DFT results

At the GGA-PBE level, Pb2HfSnO6 (P4mm) (at 10 GPa) (remark: doubtful) shows a cell parameter along the c axis of 8.154 Å.
At the HSE06@PBE level, an atomically thin sheet of ordered WSe1.5S0.5 shows a theoretical bandgap of 2.1 eV.
According to BLYP, In5GaPAs5 (P3m1) (-1.5% biaxial strain in the (0001) plane) has a theoretical bandgap of 0.0 eV.
According to revTPSS, ordered Hf0.5Zr0.5O2 (P-4m2, No. 115) (remark: doubtful) has a hole effective mass (harmonic mean over directions) of 1.540 m₀.
According to r²SCAN, ordered PbGe0.5Sn0.5 (P3m1, No. 156) (at 3 GPa) has a DOS within ~0.2 eV of EF of 0.321 states/eV per atom.
According to GGA-PBE, MnFeCo3Pd3 (P4mm, No. 99) (biaxially strained by +1.6% in the (001) plane) has an ε⊥ (normal to the (001) plane) of -2.344 %.
At the r²SCAN level, Sr3Nb2VO9 (P-3m1, No. 164) shows a largest single-site spin moment (m_max) of 2.230 μB.
At the HSE level, an atomically thin sheet of MoSeTe (under an in-plane biaxial strain of +1.5%) shows a theoretical bandgap of 1.6 eV.
At the r²SCAN level, CsCl-type TiRu (biaxially strained by -1.6% in the (110) plane) (remark: without LO-TO splitting) shows a top zone-centre optical mode of 246 cm⁻¹.
At the GGA-PBEsol level, Mo2WO9 (P-3m1, No. 164) shows a volume of 14 A^3/atom.
At the r²SCAN+rVV10 level, Sn2ZrSe3Te3 (P3m1, No. 156) shows a DOS within ~0.2 eV of EF of 0.249 states/eV per atom.
At the GGA-PBE level, Cd5ZnS3Se3 (P3m1, No. 156) shows a theoretical lowest direct bandgap of 0.678 eV.
According to GFN1-xTB (tight binding), an atomically thin sheet of NbW2S5Se (uniaxial Δa/a0 = -1.5%, with a the shortest lattice vector) has a DOS within ~0.2 eV of EF of 0.654 states/eV per atom, an energy relative to the unstrained structure of 2.129 meV atom⁻¹ and a σ2D (uniaxial, tensile positive) of -1.392 N/m.
At the LDA level, NbWMo2Se8 (P-6m2) shows a DOS within ~0.4 eV of EF of 0.221 states/eV per atom.
According to GGA-PBE, alpha-magnesium chloride (remark: doubtful) has a hole effective mass (harmonic mean over directions) of 1.245 m₀.
According to GGA-PBEsol, fluorite-type titanium hydride has a wavenumber of the lowest-lying optical phonon at the Brillouin zone centre (negative if imaginary) of 1168 cm⁻¹.
According to GGA-PBE, MgCdSTe (R3m) (+1% biaxial strain in the (11-20) plane) (remark: without LO-TO splitting) has a top zone-centre optical mode of 254 cm⁻¹.
According to LDA, TaPtAs2Br2 (Pm) has a volume of 22 A^3/atom.
According to GGA-PBEsol, PtNi3Ge2Si2 (P4mm) (-3% biaxial strain in the (001) plane, other dimensions held) has a theoretical bandgap of 0.0 eV.
According to GGA-PBE, ordered Mo0.75W0.25Si2 (Immm, No. 71) (biaxially strained by +1% in the (010) plane) has a theoretical bandgap of 0.0 eV.
According to B3LYP, SrSc2HfO6 (Imm2, No. 44) has a theoretical lowest direct bandgap of 5.909 eV.
According to GGA-PBE, a sheet of VTe2 has a magnetic moment of 0.4 μB/atom.
According to r²SCAN, NaLaZr2O6 (Pmma, No. 51) (ordering with Pmma symmetry, 33% of pairs unlike) has an energy relative to the ordered Imm2 structure of -27.14 meV atom⁻¹.
At the GGA-PBEsol level, Zn4GeSiO8 (I-4) (+1.2% shear strain between [001] and [100]) shows an energy relative to the unstrained structure of 0.321 meV atom⁻¹ and a shear stress component of 0.730 GPa.
According to GGA-PBE, ordered PtGe0.5Si0.5 (Pmn2_1, No. 31) (+1.5% biaxial (010) strain at constant perpendicular cell length) has a theoretical bandgap of 0.0 eV.
At the PET-OMat-S (machine-learned potential) level, Ag2CuHgAs2S6 (P1, No. 1) shows a heat of formation of -0.1 eV per atom.
At the PBE+U level, Rb2Ni4Zn2O7 (P4_2/mnm, No. 136) shows a magnetic moment of 0.0 μB/atom.
According to SCAN, LaIn3 (Pm-3m, No. 221) (at the lattice parameters of LuIn3) has a theoretical bandgap of 0.0 eV. In experiments on unstrained LaIn3 (AuCu3 type, Pm-3m), the band gap is 0 eV (a metal, no gap).
At the LDA level, titanium(IV) chloride (P2/c, No. 13) (remark: doubtful) shows a hole effective mass (harmonic mean over directions) of 1.253 m₀.
According to r²SCAN, BiIn2GaO6 (R3, No. 146) has a volume of 13 A^3/atom.
At the GGA-PBEsol level, Li8PtO6 (R-3, No. 148) (at 10 GPa) shows a static dielectric constant κ of 9.
At the GGA-PBE level, YLiOTe (P3m1) shows a heat of formation of -1.9 eV per atom.